Computed values

| crystal | functional | energy change from the start [eV] |
|---|---|---|
| Si defect model 382817 (added atoms: 1 B, 1 Si) | PBEsol | -0.46 |
| HfO2: monoclinic HfO2 with 1 Ti added, and 1 Hf and 1 O removed, structure 5ac657 | r2SCAN | -0.75 |